DFT results

a film of Al₂O₃ (100) (C2/m) on LaLuO₃ (100) (Pnma) was studied in r²SCAN+rVV10 with HSE06 band edges, where its valence band offset E_v(film) − E_v(substrate) equals -0.39 eV and its conduction band offset E_c(film) − E_c(substrate) equals -0.30 eV.